[PBEsol ΔSCF on r2SCAN geometries] 4H-SiC (space group P63mc), Be on Si's site next to interstitial O, 4H polytype, charge -2, on the Si site with 4 C at 1.89 to 1.90 Å, atom: O with 1 C at 1.43 Å, 1 Be at 1.53 Å and 1 Si at 1.82 Å, part of the defect (remark: such values missed their lab check): core-level O 1s binding-energy shift (relative to O on C's site at charge +2) = -3.73 eV
[HSE06 ΔSCF on r2SCAN geometries] bixbyite In2O3 (space group Ia-3), Ga on In's site next to W on In's site, charge +3, on the In site with 6 O at 2.13 to 2.23 Å, atom: O with 1 Ga at 2.05 Å, 1 W at 2.10 Å, 2 In at 2.30 to 2.35 Å and 1 O at 2.56 Å, 2.1 Å from the defect (remark: such values missed their lab check): core-level O 1s binding-energy shift (relative to the perfect crystal) = 1.46 eV
[r2SCAN ΔSCF] a-In-Ga-O (cation ratio In:Ga = 3:1), O atom (neighbours In at 2.12 Å (which has 5 O), In at 2.12 Å (6 O), In at 2.18 Å (5 O); 2.54 Å from the defect) at an O vacancy holding one H (charge +1; as H on metal; the missing O was bonded to 3 In and 1 Ga; nearest metals Ga at 2.0 Å, In at 2.1 Å, In at 2.2 Å, In at 2.4 Å and In at 3.6 Å) (remark: not checked against measurements; a learned potential made the glass; without the cell's charged background, about 0.2 eV higher per unit of positive charge): core-level O 1s binding-energy shift (relative to its element's mean in the defect-free film) = -0.20 eV
[HSE06 ΔSCF on r2SCAN geometries] monoclinic HfO2 (space group P21/c), Ba on Hf's site next to W on Hf's site, charge 0, atom: O with 1 W at 1.84 Å, 1 Hf at 2.23 Å and 1 Ba at 2.59 Å, 1.8 Å from the defect (remark: such values missed their lab check): core-level O 1s binding-energy shift (relative to the same site in the perfect crystal) = 0.49 eV, core-level O 1s binding-energy shift (relative to the mean over O's sites in the perfect crystal) = 0.23 eV